Calculated properties

amorphous Al2O3/amorphous InGaZnO4 heterostructure, Al atom (bonded to 5 O at 1.78 to 1.93 Å; 4.7 Å from the defect's centre; 1.1 Å into the amorphous Al2O3 from the interface) at an O vacancy with added N (charge +5; 1.9 Å into the amorphous InGaZnO4 from the interface) in a stack by PBEsol ΔSCF on HSE06 geometries (remark: atoms' shifts narrowly missed their lab check; one small model of the interface; includes a wider rearrangement of the stack; an unsure alignment; atoms move off their sites; the passivant doesn't stay bonded at the defect; the frozen core made Al's shifts 12% off in test molecules) => ΔBE(Al 2p) vs. the interior mean of defect-free amorphous Al2O3 0.63 eV, ΔE_init(Al 2p) relative to the mean binding energy inside defect-free a-Al2O3 0.77 eV, screening contribution to the Al 2p binding-energy shift with respect to the average inside the a-Al2O3 without the defect -0.14 eV
4H-SiC (P6_3mc, #186), substitutional aluminum impurity at the silicon site adjacent to a substitutional vanadium impurity at the silicon site, 4H polytype, charge 0, on the Si site with 4 C at 1.89 to 1.90 Å and the Si site with 4 C at 1.88 to 1.89 Å, atom: Al with 4 C at 1.96 to 2.03 Å, part of the defect by HSE06 ΔSCF on r2SCAN geometries (remark: such values missed their lab check, which had only other elements) => Al 2p binding energy minus that of aluminum substituting for silicon in charge state -1 0.62 eV
o-Hf0.5Zr0.5O2(100) on a-Al2O3, Al atom (bonded to 6 O at 1.86 to 2.06 Å; bonded to the added O; 2.4 Å into the amorphous Al2O3 from the interface) at interstitial O (charge -2; 3.4 Å into the amorphous Al2O3 from the interface) in a stack by PBEsol ΔSCF on HSE06 geometries (remark: atoms' shifts narrowly missed their lab check; one small model of the interface; the alloy is an ordered stand-in; includes a wider rearrangement of the stack; a lower structure may be missing; the frozen core made Al's shifts 12% off in test molecules) => ΔBE(Al 2p) vs. the interior mean of defect-free amorphous Al2O3 -0.23 eV, ΔE_init(Al 2p) relative to the mean binding energy inside defect-free a-Al2O3 -0.03 eV, screening contribution to the Al 2p binding-energy shift with respect to the average inside the a-Al2O3 without the defect -0.20 eV
AlN, substitutional lithium impurity at the aluminum site adjacent to the hydrogen interstitial, charge -1, atom: Al with 4 N at 1.84 to 1.92 Å and 1 Li at 2.57 Å, 2.6 Å from the defect by PBEsol ΔSCF on r2SCAN geometries (remark: such values missed their lab check, which had only other elements) => Al 2p XPS chemical shift relative to the defect-free host -0.69 eV
amorphous Al2O3 sandwiched between TiN(001) electrodes with 5.2 additional O atoms/nm², Al atom (bonded to 3 O at 1.75 to 1.86 Å and 1 N at 1.83 Å; bonded to the added N; 2.9 Å into the amorphous Al2O3 from the electrode's outer plane) at N on O's site (1.9 Å into the amorphous Al2O3 from the electrode's outer plane) in a stack by r2SCAN ΔSCF (remark: atoms' shifts narrowly missed their lab check; one small model of the interface; the stack has a lower, rebuilt form; the shift's zero is unsure by a few tenths of an eV; the frozen core made Al's shifts 12% off in test molecules) => Al 2p CLS vs. the mean BE 3–5.5 Å from the metal in defect-free a-Al2O3 -0.83 eV
rhombohedral LaAlO3 (R-3c), vacancy of O next to a vacancy of O, charge +2, atom: Al with 5 O at 1.80 to 1.87 Å, 2.0 Å from the defect by r2SCAN ΔSCF (remark: such values missed their lab check, which had only other elements) => Al 2p XPS chemical shift relative to the defect-free host 0.07 eV, initial-state Al 2p binding-energy shift with respect to the pristine crystal 0.30 eV, final-state term of the Al 2p CLS (referenced to the defect-free bulk) -0.23 eV
amorphous ZrO2/amorphous Al2O3 heterostructure, Al atom (bonded to 4 O at 1.72 to 2.08 Å; 1.8 Å from the defect's centre; 1.6 Å into the amorphous Al2O3 from the interface) at an O vacancy (charge 0; 2.0 Å into the amorphous Al2O3 from the interface) in a stack by PBEsol ΔSCF on HSE06 geometries (remark: atoms' shifts narrowly missed their lab check; one small model of the interface; the frozen core made Al's shifts 12% off in test molecules) => ΔBE(Al 2p) vs. the interior mean of defect-free amorphous Al2O3 -1.10 eV, ΔE_init(Al 2p) relative to the mean binding energy inside defect-free a-Al2O3 -0.47 eV, screening contribution to the Al 2p binding-energy shift with respect to the average inside the a-Al2O3 without the defect -0.63 eV
amorphous Al2O3/amorphous InGaZn4O7 heterostructure, Al atom (bonded to 4 O at 1.70 to 1.94 Å; 3.1 Å from the defect's centre; 0.3 Å into the amorphous InGaZn4O7 from the interface) at an O vacancy (charge +2; 1.0 Å into the amorphous InGaZn4O7 from the interface) in a stack by r2SCAN ΔSCF on HSE06 geometries (remark: atoms' shifts narrowly missed their lab check; one small model of the interface; includes a wider rearrangement of the stack; the frozen core made Al's shifts 12% off in test molecules; includes this model's interface dipole) => ΔBE(Al 2p) vs. the interior mean of defect-free amorphous Al2O3 0.20 eV
amorphous Al2O3 on amorphous InGa3Zn2O8, Al atom (bonded to 4 O at 1.76 to 1.88 Å and 1 N at 1.98 Å; bonded to the added N; 3.2 Å into the amorphous Al2O3 from the interface) at an O vacancy with added N (charge +5; 5.0 Å into the amorphous Al2O3 from the interface) in a stack by HSE06 ΔSCF (remark: atoms' shifts narrowly missed their lab check; one small model of the interface; includes a wider rearrangement of the stack; atoms move off their sites; the frozen core made Al's shifts 12% off in test molecules) => ΔBE(Al 2p) vs. the interior mean of defect-free amorphous Al2O3 1.45 eV
Ge, substitutional aluminum impurity adjacent to the lithium interstitial, at the measured lattice, charge 0, atom: Al with 4 Ge at 2.41 to 2.49 Å and 1 Li at 2.55 Å, part of the defect by PBEsol ΔSCF on r2SCAN geometries (remark: such values missed their lab check, which had only other elements; one k-point can split like atoms by about 0.3 eV) => Al 2p binding energy minus that of aluminum substituting for germanium in charge state -1 0.35 eV
Al2O3 on As-terminated In0.5Ga0.5As(001), Al atom (bonded to 1 F at 1.71 Å and 4 O at 1.82 to 2.05 Å; bonded to the added F; 2.2 Å into the amorphous Al2O3 from the interface) at an As dangling bond (backed by one As, one Ga and one In) with added F (charge -1; spin moment 1 μB; 0.2 Å into the In0.5Ga0.5As from the interface) in a stack by PBEsol ΔSCF on HSE06 geometries (remark: atoms' shifts narrowly missed their lab check; one small model of the interface; the alloy is an ordered stand-in; the mean of any spin-split line; the passivant doesn't stay bonded at the defect; the defect has rebonded away from its first site; the frozen core made Al's shifts 12% off in test molecules) => ΔBE (Al 2p, same atom, with defect minus without) -0.88 eV
metal-insulator-metal stack (amorphous HfO2, Ti3AlC(001) electrodes), Al atom (bonded to 1 O at 1.85 Å and 6 Ti at 2.73 to 2.85 Å; bonded to the added O; 0.3 Å into the electrode from the electrode's outer plane) at interstitial O (1.2 Å outside the electrode's outer plane) in a stack by r2SCAN ΔSCF (remark: atoms' shifts narrowly missed their lab check; one small model of the interface; includes a wider rearrangement of the stack; the stack's own moments are left out; the frozen core made Al's shifts 12% off in test molecules) => ΔBE (Al 2p, same atom, with defect minus without) 0.65 eV
α-quartz SiO2, substitutional aluminum impurity at the silicon site adjacent to the potassium interstitial, charge 0, atom: Al with 4 O at 1.70 to 1.77 Å, part of the defect by r2SCAN ΔSCF (remark: such values missed their lab check, which had only other elements) => Al 2p binding energy minus that of aluminum substituting for silicon in charge state -1 1.25 eV, Al 2p BE shift due to initial-state effects, relative to the Al-on-Si defect at q = -1 1.26 eV, final-state contribution to the Al 2p core-level shift relative to Al on the Si site in charge state -1 -0.01 eV
W(110)/a-Al2O3/W(110) stack with 6.2 extra O atoms per nm², Al atom (bonded to 5 O at 1.81 to 1.95 Å; bonded to the added O; 3.0 Å into the amorphous Al2O3 from the electrode's outer plane) at interstitial O (1.3 Å outside the electrode's outer plane) in a stack by r2SCAN ΔSCF (remark: atoms' shifts narrowly missed their lab check; one small model of the interface; the stack has a lower, rebuilt form; the frozen core made Al's shifts 12% off in test molecules) => ΔBE (Al 2p, same atom, with defect minus without) 0.39 eV
amorphous Al2O3/amorphous In3GaZn2O8 heterostructure, Al atom (bonded to 5 O at 1.80 to 2.01 Å; 3.2 Å from the defect's centre; 1.8 Å into the amorphous Al2O3 from the interface) at an O vacancy (charge +2; 2.1 Å into the amorphous Al2O3 from the interface) in a stack by r2SCAN ΔSCF on HSE06 geometries (remark: atoms' shifts narrowly missed their lab check; one small model of the interface; includes a wider rearrangement of the stack; atoms move off their sites; the frozen core made Al's shifts 12% off in test molecules) => ΔBE(Al 2p) vs. the interior mean of defect-free amorphous Al2O3 0.66 eV
Mo(110)/a-Al2O3/Mo(110), Al atom (bonded to 6 O at 1.85 to 2.09 Å; 3.0 Å into the amorphous Al2O3 from the electrode's outer plane) in a stack by r2SCAN ΔSCF (remark: atoms' shifts narrowly missed their lab check; one small model of the interface; the stack has a lower, rebuilt form; the shift's zero is unsure by a few tenths of an eV; the frozen core made Al's shifts 12% off in test molecules) => ΔBE(Al 2p) vs. the mean in amorphous Al2O3 at 3–5.5 Å from the metal -0.26 eV
zinc-blende AlAs (F-43m), C on As's site next to interstitial H, charge 0, atom: Al with 1 C at 2.02 Å and 3 As at 2.48 to 2.53 Å, 2.0 Å from the defect by r2SCAN ΔSCF (remark: such values missed their lab check, which had only other elements; one k-point can split like atoms by about 0.3 eV) => Al 2p XPS chemical shift relative to the defect-free host -0.07 eV, initial-state Al 2p binding-energy shift with respect to the pristine crystal -0.19 eV, final-state term of the Al 2p CLS (referenced to the defect-free bulk) 0.12 eV
sinoite (Si2N2O), substitutional aluminum impurity at the silicon site adjacent to a substitutional fluorine impurity at the oxygen site, charge 0, atom: Al with 3 N at 1.79 to 1.80 Å and 1 F at 1.83 Å, part of the defect by HSE06 ΔSCF on r2SCAN geometries (remark: such values missed their lab check, which had only other elements) => Al 2p binding energy minus that of aluminum substituting for silicon in charge state -1 1.63 eV
SiO2/Al0.25Ga0.75N stack with interfaces on the polar Al0.25Ga0.75N faces, Al atom (bonded to 4 N at 1.85 to 1.88 Å; 1.9 Å from the defect's centre; 1.5 Å into the Al0.25Ga0.75N from the interface at the N face (000-1) of Al0.25Ga0.75N) at an N dangling bond (backed by two Ga and one Al) (charge 0; spin moment 1 μB; 1.1 Å into the Al0.25Ga0.75N from the interface at the N face (000-1) of Al0.25Ga0.75N) in a stack by HSE06 ΔSCF (remark: atoms' shifts narrowly missed their lab check; one small model of the interface; the mean of any spin-split line; the frozen core made Al's shifts 12% off in test molecules) => ΔBE (Al 2p, same atom, with defect minus without) -0.07 eV
Al2O3/Si(001) stack, Al atom (bonded to 5 O at 1.79 to 2.05 Å; 2.1 Å from the defect's centre; 2.0 Å into the amorphous Al2O3 from the interface) at an O vacancy (charge +2; 2.8 Å into the amorphous Al2O3 from the interface) in a stack by PBEsol ΔSCF on HSE06 geometries (remark: atoms' shifts narrowly missed their lab check; one small model of the interface; includes a wider rearrangement of the stack; a final state kept from drawing electrons into an empty level; the frozen core made Al's shifts 12% off in test molecules) => ΔBE (Al 2p, same atom, with defect minus without) 1.10 eV, initial-state component of the Al 2p CLS vs. the same atom in the defect-free cell 1.26 eV, final-state (screening) contribution to the Al 2p binding energy shift relative to the same atom in the defect-free structure -0.16 eV
monoclinic ZrO2, substitutional aluminum impurity at the zirconium site adjacent to a substitutional gallium impurity at the zirconium site, charge -2, atom: Al with 6 O at 1.87 to 2.24 Å, part of the defect by HSE06 ΔSCF on r2SCAN geometries (remark: such values missed their lab check, which had only other elements) => Al 2p binding energy minus that of aluminum substituting for zirconium in charge state -1 -0.41 eV
amorphous Al2O3 sandwiched between TaN(001) electrodes with 4.8 additional O atoms/nm², Al atom (bonded to 5 O at 1.75 to 1.99 Å; bonded to the added O; 3.8 Å into the amorphous Al2O3 from the electrode's outer plane) at interstitial O (2.0 Å into the amorphous Al2O3 from the electrode's outer plane) in a stack by r2SCAN ΔSCF (remark: atoms' shifts narrowly missed their lab check; one small model of the interface; the stack has a lower, rebuilt form; includes a wider rearrangement of the stack; atoms move off their sites; the frozen core made Al's shifts 12% off in test molecules) => ΔBE (Al 2p, same atom, with defect minus without) -0.73 eV
Si3N4/Al0.25Ga0.75N stack with interfaces on the polar Al0.25Ga0.75N faces, Al atom (bonded to 3 N at 1.87 to 1.88 Å and 1 Se at 2.38 Å; bonded to the added Se; 1.0 Å into the Al0.25Ga0.75N from the interface at the metal face (0001) of Al0.25Ga0.75N) at an N dangling bond (backed by two Si and one Al) with Se in place of the N (charge 0; 1.4 Å into the amorphous Si3N4 from the interface at the metal face (0001) of Al0.25Ga0.75N) in a stack by r2SCAN ΔSCF on HSE06 geometries (remark: atoms' shifts narrowly missed their lab check; one small model of the interface; the frozen core made Al's shifts 12% off in test molecules) => shift in the aluminum 2p core-electron binding energy from its mean inside the pristine Al0.25Ga0.75N -0.02 eV
non-crystalline Al2O3 on (001)-oriented In2O3 in the bixbyite structure, Al atom (bonded to 4 O at 1.72 to 1.90 Å and 1 Cl at 2.43 Å; bonded to the added Cl; 0.8 Å into the amorphous Al2O3 from the interface) at an O vacancy with added Cl (charge +1; 2.1 Å into the amorphous Al2O3 from the interface) in a stack by r2SCAN ΔSCF on HSE06 geometries (remark: atoms' shifts narrowly missed their lab check; one small model of the interface; includes a wider rearrangement of the stack; the frozen core made Al's shifts 12% off in test molecules) => ΔBE(Al 2p) vs. the interior mean of defect-free amorphous Al2O3 -0.49 eV